{"formula": "Al/Ti(0001) (single adatom, 1.5% biaxial tensile strain)", "xc": "PBEsol", "shortest distance to an Ti atom at the most stable adsorption site [Å]": 2.64, "height h at the preferred adsorption site, above the top atom of the clean surface [Å]": 1.96, "abs(ms) of the adatom from Hirshfeld partitioning, lowest-energy adsorption site [Bohr magnetons]": 0.01}